DFT results

Task: estimate the LAK with a full core hole on r²SCAN geometries result for an O atom (neighbours Zn at 1.85 Å (which has 3 O), Ga at 1.92 Å (4 O), Zn at 2.14 Å (4 O), In at 2.41 Å (6 O); 1.92 Å from the defect) at an O vacancy (charge +2; the missing O was bonded to 1 Ga and 2 Zn; nearest metals Zn at 2.0 Å, Zn at 2.0 Å, Ga at 2.6 Å, Ga at 2.9 Å and In at 3.7 Å) in InGaZnO4 in the amorphous state (1 eV smearing, energy calibration from the experimental ZnO peak position) (remark: not checked against measurements; a learned potential made the glass; includes a lasting rearrangement of the glass).
Answer: O K-edge absorption cross section at the 1st of 3 peaks 1.17 Mb, oxygen K-edge photoabsorption cross section at peak 2 of 3 0.66 Mb and maximum cross-section of the 3rd of 3 peaks in the O K-edge absorption spectrum 0.64 Mb